Computed values

ZrCrCo4 (#216)
functional: r²SCAN
small-sphere absorption in water over the 400–700 nm range: 12 μm²/μm³
small-sphere absorption in water over the 700–1350 nm range: 3.7 μm²/μm³

SrAg5Zn2 (#71)
functional: r²SCAN
small-sphere absorption in water over the 400–700 nm range: 28 μm²/μm³
small-sphere absorption in water over the 700–1350 nm range: 2.4 μm²/μm³

YPt2Si2 (#69)
functional: r²SCAN
small-sphere absorption in water over the 400–700 nm range: 20 μm²/μm³
small-sphere absorption in water over the 700–1350 nm range: 5.6 μm²/μm³

FeIr4CuGa2 (P4/mmm)
functional: r²SCAN
small-sphere absorption in water over the 400–700 nm range: 12 μm²/μm³
small-sphere absorption in water over the 700–1350 nm range: 5.4 μm²/μm³

LaRh2Ga2 (#139)
functional: r²SCAN
small-sphere absorption in water over the 400–700 nm range: 20 μm²/μm³
small-sphere absorption in water over the 700–1350 nm range: 6.0 μm²/μm³

MoPt6Cu (#123)
functional: r²SCAN
small-sphere absorption in water over the 400–700 nm range: 7.7 μm²/μm³
small-sphere absorption in water over the 700–1350 nm range: 2.1 μm²/μm³

ScZrRuGa (#99)
functional: r²SCAN
small-sphere absorption in water over the 400–700 nm range: 11 μm²/μm³
small-sphere absorption in water over the 700–1350 nm range: 2.8 μm²/μm³

YIn2SnSe4 (#10)
functional: r²SCAN+rVV10
small-sphere absorption in water over the 400–700 nm range: 8.8 μm²/μm³
small-sphere absorption in water over the 700–1350 nm range: 6.2 μm²/μm³

MgW2Rh9 (#123)
functional: r²SCAN
small-sphere absorption in water over the 400–700 nm range: 6.6 μm²/μm³
small-sphere absorption in water over the 700–1350 nm range: 2.6 μm²/μm³

TiCoB (#62)
functional: r²SCAN
small-sphere absorption in water over the 400–700 nm range: 11 μm²/μm³
small-sphere absorption in water over the 700–1350 nm range: 3.7 μm²/μm³

Mn2Fe5Al (I4/mmm)
functional: r²SCAN
small-sphere absorption in water over the 400–700 nm range: 13 μm²/μm³
small-sphere absorption in water over the 700–1350 nm range: 3.5 μm²/μm³

ordered Hf0.5Ti0.5P (#164)
functional: r²SCAN
small-sphere absorption in water over the 400–700 nm range: 16 μm²/μm³
small-sphere absorption in water over the 700–1350 nm range: 5.1 μm²/μm³

Sr2CuZn2 (#12)
functional: r²SCAN
small-sphere absorption in water over the 400–700 nm range: 36 μm²/μm³
small-sphere absorption in water over the 700–1350 nm range: 5.0 μm²/μm³

Y6PtZn5 (Cmmm)
functional: r²SCAN
small-sphere absorption in water over the 400–700 nm range: 18 μm²/μm³
small-sphere absorption in water over the 700–1350 nm range: 7.2 μm²/μm³

Ba4Sn2F (I4/mmm)
functional: r²SCAN
small-sphere absorption in water over the 400–700 nm range: 20 μm²/μm³
small-sphere absorption in water over the 700–1350 nm range: 6.3 μm²/μm³

TaNb2Rh5 (Pbam)
functional: r²SCAN
small-sphere absorption in water over the 400–700 nm range: 8.5 μm²/μm³
small-sphere absorption in water over the 700–1350 nm range: 3.4 μm²/μm³

GeP4 (#14)
functional: r²SCAN
small-sphere absorption in water over the 400–700 nm range: 9.6 μm²/μm³
small-sphere absorption in water over the 700–1350 nm range: 3.6 μm²/μm³

La3Mg2Ga4 (#12)
functional: r²SCAN
small-sphere absorption in water over the 400–700 nm range: 15 μm²/μm³
small-sphere absorption in water over the 700–1350 nm range: 5.4 μm²/μm³

Sc2Pd8Au (#12)
functional: r²SCAN
small-sphere absorption in water over the 400–700 nm range: 15 μm²/μm³
small-sphere absorption in water over the 700–1350 nm range: 5.0 μm²/μm³

Mg3RhIn2 (Cmmm)
functional: r²SCAN
small-sphere absorption in water over the 400–700 nm range: 15 μm²/μm³
small-sphere absorption in water over the 700–1350 nm range: 2.6 μm²/μm³

PtAu2Zn (#123)
functional: r²SCAN
small-sphere absorption in water over the 400–700 nm range: 16 μm²/μm³
small-sphere absorption in water over the 700–1350 nm range: 4.3 μm²/μm³

LiMgPdSn-type MnCoNiGa
functional: r²SCAN
small-sphere absorption in water over the 400–700 nm range: 14 μm²/μm³
small-sphere absorption in water over the 700–1350 nm range: 8.4 μm²/μm³

TaPd5Pt6 (#71)
functional: r²SCAN
small-sphere absorption in water over the 400–700 nm range: 12 μm²/μm³
small-sphere absorption in water over the 700–1350 nm range: 3.1 μm²/μm³

Ni2PdSn4 (R-3m)
functional: r²SCAN
small-sphere absorption in water over the 400–700 nm range: 13 μm²/μm³
small-sphere absorption in water over the 700–1350 nm range: 5.2 μm²/μm³

LuCuAl (#189)
functional: r²SCAN
small-sphere absorption in water over the 400–700 nm range: 16 μm²/μm³
small-sphere absorption in water over the 700–1350 nm range: 5.8 μm²/μm³

Y2Ni4Al3 (#64)
functional: r²SCAN
small-sphere absorption in water over the 400–700 nm range: 19 μm²/μm³
small-sphere absorption in water over the 700–1350 nm range: 5.6 μm²/μm³

Zr4SnN3 (#194)
functional: r²SCAN
small-sphere absorption in water over the 400–700 nm range: 20 μm²/μm³
small-sphere absorption in water over the 700–1350 nm range: 4.0 μm²/μm³

Sc2RhPtGa4 (#38)
functional: r²SCAN
small-sphere absorption in water over the 400–700 nm range: 17 μm²/μm³
small-sphere absorption in water over the 700–1350 nm range: 6.0 μm²/μm³

HfAgAu (#107)
functional: r²SCAN
small-sphere absorption in water over the 400–700 nm range: 13 μm²/μm³
small-sphere absorption in water over the 700–1350 nm range: 5.3 μm²/μm³

MnIr3 (I4/mmm)
functional: r²SCAN
small-sphere absorption in water over the 400–700 nm range: 7.9 μm²/μm³
small-sphere absorption in water over the 700–1350 nm range: 2.6 μm²/μm³

Nb2Rh3Pt (#65)
functional: r²SCAN
small-sphere absorption in water over the 400–700 nm range: 7.7 μm²/μm³
small-sphere absorption in water over the 700–1350 nm range: 2.9 μm²/μm³

Pt9Sn2Ge (P4/mmm)
functional: r²SCAN
small-sphere absorption in water over the 400–700 nm range: 8.2 μm²/μm³
small-sphere absorption in water over the 700–1350 nm range: 2.1 μm²/μm³